[r2SCAN meta-GGA] (201)-oriented orthorhombic Sn2PbZr2Y3 surface (Cmcm): work function = 3.35 eV
[r2SCAN meta-GGA] (0001)-oriented rhombohedral Al2RhLi surface (R-3m): work function = 3.44 eV
[r2SCAN+rVV10] (10-17)-oriented rhombohedral InLa4RbSb2Te2 surface (R-3m): work function = 3.02 eV
[r2SCAN meta-GGA] (013)-oriented orthorhombic Hf2Se3 surface (Fddd): work function = 3.75 eV